cubic NpS2 [Fm-3m] / DFT-r2SCAN / NN Np–S separation 2.81 angstrom
Fe5CoAl6 [P2/m] / DFT-r2SCAN / NN Co–Al separation 2.47 angstrom / NN Fe–Fe separation 2.47 angstrom / NN Fe–Al separation 2.49 angstrom
monoclinic YAg2AsSe4 [P2/m] / DFT-r2SCAN / NN As–Se separation 2.75 angstrom / NN Ag–Se separation 2.83 angstrom / NN Y–Se separation 2.84 angstrom
triclinic C6H9ClCuN2O4 [P-1] / r2SCAN+rVV10 / NN H–O separation 0.97 angstrom / NN H–C separation 1.08 angstrom / NN C–O separation 1.23 angstrom / NN N–C separation 1.33 angstrom / NN Cu–O separation 1.94 angstrom / NN Cu–Cl separation 2.25 angstrom
rhombohedral Ce4ZrO10 [R-3m] / DFT-r2SCAN / NN Zr–O separation 2.14 angstrom / NN Ce–O separation 2.32 angstrom
CaAuInGa [Cmc21] / DFT-r2SCAN / NN Au–Ga separation 2.73 angstrom / NN Au–In separation 2.82 angstrom / NN Ca–Au separation 3.08 angstrom
monoclinic Sc5MoN6 [C2/m] / DFT-r2SCAN / NN Mo–N separation 2.21 angstrom / NN Sc–N separation 2.22 angstrom
Ti2Fe3Sn [P63/mmc] / DFT-r2SCAN / NN Fe–Fe separation 2.35 angstrom / NN Fe–Sn separation 2.59 angstrom / NN Ti–Fe separation 2.91 angstrom
Mn2FeGe3 [Cmmm] / DFT-r2SCAN / NN Fe–Ge separation 2.49 angstrom / NN Mn–Fe separation 2.50 angstrom / NN Mn–Ge separation 2.50 angstrom
orthorhombic Ba3Ag4Al4 [Cmcm] / DFT-r2SCAN / NN Ag–Al separation 2.56 angstrom / NN Ba–Ag separation 3.33 angstrom
hexagonal YVB4 [P6/mmm] / DFT-r2SCAN / NN B–B separation 1.78 angstrom / NN V–B separation 2.33 angstrom / NN Y–B separation 2.68 angstrom
hexagonal ThRu3Si2 [P6/mmm] / DFT-r2SCAN / NN Ru–Si separation 2.42 angstrom / NN Th–Si separation 3.25 angstrom